DFT results

With r²SCAN, we obtain for SnCdS2 in No. 164 an electron effective mass m* of 0.28 m0.
With rVV10, we obtain for TaSn3S4Se4 in P3m1 a wavenumber of the lowest-lying optical phonon at the Brillouin zone centre (negative if imaginary) of 50.12 cm⁻¹.
With HSE, we obtain for CaYAsS in No. 160 (remark: doubtful: it includes the strain energy of another functional's geometry) a formation enthalpy of -1.97 eV/atom.
With GGA-PBEsol, we obtain for AgPd2Sn in P4/mmm a polycrystalline transverse sound velocity of 1.492 km s⁻¹ and a Debye temperature from elastic wave velocities of 198.7 K.
With rev-vdW-DF2, we obtain for YInSe3 in No. 156 a bulk modulus K of 33 GPa.
Calculations on hexagonal GaS (started as P63/mmc) with r2SCAN+D3(BJ) yield a ρ of 3.939 g/cm^3, an average nearest-neighbor distance ⟨dNN⟩ of 2.326 Å, a lattice parameter a of 3.577 Å, a c of 15.49 Å and a minimum distance from Ga to any other atom of 2.326 Å. Experimentally, it has a density of 3.86 g/cm³ (hexagonal (lamellar)) and a = 3.57, c = 15.4 Å (hexagonal).
With PBEsol+DMFT, we obtain for MnP-type NiSi in No. 62 (+3% biaxial strain in the (001) plane) a computed band-gap energy of 0.00 eV. Measurements on unstrained NiSi (Pnma) find a band gap of 0 eV (metallic, no gap).
Calculations on WC-type VN in P-6m2 with GGA-PBEsol yield a Debye temperature from elastic wave velocities of 1067 K. As measured, VN (Fm-3m) has a Debye temperature of 420 K (calorimetric).
With OFR2, we obtain for Ca2AgIn in No. 225 a formation enthalpy of -0.37 eV/atom.
With r²SCAN, we obtain for ordered Al0.5Ga0.5P0.75As0.25 in No. 156 a formation enthalpy of -0.59 eV/atom.
Calculations on ordered Hf0.75Ti0.25P in No. 156 with MACE-MPA-0 (machine-learned potential) yield a bulk modulus K of 128 GPa.
Calculations on Ti2VMoN2 in Imm2 (-1% uniaxial strain along [001]) with r2SCAN+rVV10 yield a cell volume per atom of 11.7 Å³/atom.
With PET-OMat-S (machine-learned potential), we obtain for La2PtPdP2 in P-6m2 a wavenumber of the lowest-lying optical phonon at the Brillouin zone centre (negative if imaginary) of 61.35 cm⁻¹.
Calculations on BaGa2O4 in No. 182 with r²SCAN yield a computed Eg (direct) of 3.719 eV.
Calculations on Mg4Au3Ga in No. 123 with SevenNet-l3i5 (machine-learned potential) yield a wavenumber of the lowest-lying optical phonon at the Brillouin zone centre (negative if imaginary) of 34.60 cm⁻¹.
Calculations on ordered Cd0.8Zn0.2S0.2Te0.8 in No. 160 (-1.5% biaxial strain in the (11-20) plane) with PET-MAD-S 1.6 (machine-learned potential) yield a cell volume per atom of 31.2 Å³/atom.